According to DFT-PBE, Mn₂Co₂AlIn₃ intermetallic (space group Fmmm) (remark: doubtful: the cell and its end members may not have kept one structure) has an enthalpy of mixing ΔH_mix from the P4/mmm end members MnCoAl₂ and MnCoIn₂ of 74.90 meV/atom.